When an O atom (bonded to 2 In and 2 Zn at 2.02 to 2.22 Å) in amorphous InGaZnO4 of low density (5.53 g/cm³) (defect-free, quenched sample 6) is calculated with LAK on r²SCAN geometries (remark: such values missed their lab check; a learned potential made the glass), the quadrupole coupling C_Q of ¹⁷O is 1.33 MHz.